DFT results

WB2 (R-3m) was studied in optB86b-vdW, where its total magnetic moment per atom equals 0.0 Bohr magnetons per atom.

ScAsSe$_3$ (P6$_3$/m) (carriers: electrons) was studied in HSE, where its HSE06 minimum same-k energy spacing from the lowest conduction band to the next near the conduction band minimum (up to 5 eV) equals 0.01 eV and its HSE06 limited electron DOS mass equals 1.10 m0.

NiZnSi (P4/nmm) was studied in r²SCAN, where its total magnetic moment per atom equals 0.0 Bohr magnetons per atom.

Within G0W0 from r2SCAN, olivine-type Ca$_2$GeS$_4$ is found to have a G₀W₀ valence-band complexity factor of 1.1, a minimum directional hole effective mass (G₀W₀) of 1.47 m0, a G₀W₀ quasiparticle hole mass in the direction of largest mass of 3.21 m0, an assured hole complexity factor (G0W0) of 1.0 and an assured hole DOS mass m$_{dh}$ from single-shot GW of 1.78 m0.

ScAsS3 (Pnma) was studied in r²SCAN, where its total magnetic moment per atom equals 0.0 Bohr magnetons per atom.

ScAlO$_3$ (C2/m) (temperature: 300, grain: 20) was studied in HSE, where its phonon thermal conductivity along c at 300 K from Boltzmann transport calculations with the HSE06 hybrid functional equals 23.56 W/(m K).

Within r²SCAN, CaLuAlSi$_2$ (Pnma) is found to have a mass density of 4.96 g/cc, an energy relative to competing phases of 42 meV atom⁻¹, an energy of cohesion of 4.45 eV per atom and a DOS at the Fermi level of 0.23 per eV per atom.

Mg$_6$ZnBe$_5$Si$_6$O$_{24}$ (P1) was studied in r²SCAN, where its ΔE$_f$ equals -3.0 eV per atom.

IrPt3Ag4As (Amm2) was studied in r2SCAN+rVV10, where its ρλ equals 12.8 10⁻¹⁶ Ω m², its ρ × λ (best axis) equals 11.5 10⁻¹⁶ Ω m², its worst-axis ρλ product equals 15.0 10⁻¹⁶ Ω m² and its transport spin polarisation P$_t$ (negative for minority spin) equals 0.00 %.

Within r²SCAN, La$_3$Sc$_2$Al$_3$O$_{12}$ (Ia-3d) (temperature: 300) is found to have a phonon thermal conductivity along the c axis at 300 K from r2SCAN Boltzmann transport calculations of 6.98 W/(m K).

Within r²SCAN, Nb2CuZn3 (P63/mmc) (remark: the magnetic order is undecided) is found to have a maximum local magnetic moment of 0.08 μB, a saturation magnetic polarisation J$_s$ of 0.03 T, an abs((N_↑ − N_↓)/(N_↑ + N_↓)) at E$_F$ of 34 % and a ferromagnetic stabilization energy relative to the lowest competing magnetic order of 1 meV per magnetic atom.

OsAsS (Pbca) was studied in HSE, where its calculated direct band gap equals 1.71 eV and its calculated band gap including spin-orbit coupling equals 1.58 eV. Experimentally, OsAsS (P21/c) has an optical gap of 1.3 eV (298 K, approximate value, diffuse reflectance).

Within r²SCAN, Mg2MoRe2O12 (Pbcn) (no spin) is found to have a V/N of 17 Å³/atom.

Within r2SCAN+rVV10, HfAu2 (I4/mmm) (remark: the magnetic order is undecided) is found to have a maximum local magnetic moment of 0.09 μB, a saturation magnetic polarisation J$_s$ of 0.04 T, an abs((N_↑ − N_↓)/(N_↑ + N_↓)) at E$_F$ of 26 % and a ferromagnetic stabilization energy relative to the lowest competing magnetic order of 3.8 meV per magnetic atom.

Pb$_2$GaSbO$_6$ (R3) was studied in r2SCAN with the gap of HSE06, with independent particles, where its film extinction coefficient at 193 nm equals 1.22 and its film refractive index at 193 nm equals 1.90.

ZrN (P6$_3$/mmc) was studied in r²SCAN, where its mass density equals 7.23 g/cc, its energy relative to competing phases equals -92 meV atom⁻¹, its energy of cohesion equals 7.19 eV per atom and its DOS at the Fermi level equals 0.10 per eV per atom. When ZrN (Fm-3m) is measured, the cohesive energy is 335 kcal/mol. When ZrN (fcc, Fm-3m) is measured, the density is 7.09 g/cm³.

Within r2SCAN+rVV10, K3V5O14 (P31m) is found to have a total magnetic moment per atom of 0.0 Bohr magnetons per atom.

Ce2O2Se (I4/mmm) was studied in HSE, where its calculated direct band gap equals 2.64 eV.

Within r²SCAN, Sc2NSe (P63/mmc) is found to have a transport spin polarisation P$_t$ (negative for minority spin) of 0.00 %, a minimum plasma energy ħω_p over all directions of 1.03 eV, a maximum directional plasma frequency ω$_p$,max of 4.24 eV, a ρλ of 16.2 10⁻¹⁶ Ω m², a ρ × λ (best axis) of 11.2 10⁻¹⁶ Ω m² and a worst-axis ρλ product of 155.0 10⁻¹⁶ Ω m².

AlRh$_2$O$_6$ (P4$_2$/mnm) was studied in r²SCAN, where its ΔE$_f$ equals -1.5 eV per atom.

Within r²SCAN, HfTi$_3$N$_5$ (C2/m) is found to have a ΔE$_f$ of -1.8 eV per atom.

CaPb$_4$Se$_5$ (I4/mmm) was studied in r2SCAN+rVV10, where its ΔE$_f$ equals -1.0 eV per atom.

LiCu$_2$VSe$_4$ (P-42m) (temperature: 300) was studied in r²SCAN, where its phonon thermal conductivity along the c axis at 300 K from r2SCAN Boltzmann transport calculations equals 4.35 W/(m K).

Be$_3$SiAs$_2$Se$_2$ (Pmc2$_1$) was studied in r2SCAN+rVV10, where its V/N equals 18 Å³/atom.

cubic perovskite PbMoO$_3$ (compare: mixture) was studied in PBEsol against the same mixture, where its PBEsol energy relative to the mixture of competing phases equals 106 meV atom⁻¹.

Within derived from HSE06, and from the Bethe-Salpeter equation (on r2SCAN's bands, from G0W0's gap), with any spin-orbit correction, Na3TlF6 (P31c) (gap: G0W0) is found to have a first bright exciton energy with spin-orbit correction of 5.58 eV.

chalcopyrite ZnGeP$_2$ was studied in r²SCAN, where its ΔE$_f$ equals -0.3 eV per atom. When it is measured, the formation enthalpy is -96.7 kJ/mol.

Within r²SCAN, Ta$_{10}$Ga$_5$GeC$_2$ (Amm2) is found to have a mass density of 13.80 g/cc, an energy relative to competing phases of -2 meV atom⁻¹, an energy of cohesion of 6.75 eV per atom and a DOS at the Fermi level of 0.30 per eV per atom.

Within r²SCAN, Ta3VO8 (Cmmm) is found to have a modulus of rigidity of 103 GPa and a Young's modulus of 269 GPa.

Within HSE, SmAcBe$_2$O$_5$ (Cc) (remark: 4f levels left out) is found to have a calculated energy band gap of 5.9 eV.

Na$_2$V$_3$O$_7$ (P-3) was studied in r2SCAN+U (remark: the magnetic order is undecided), where its maximum local magnetic moment equals 0.73 μB and its saturation magnetic polarisation J$_s$ equals 0.22 T.

Th$_2$PN$_2$H (Cmcm) was studied in r2SCAN+D4, where its mass density equals 8.54 g/cc and its energy relative to competing phases equals 62 meV atom⁻¹.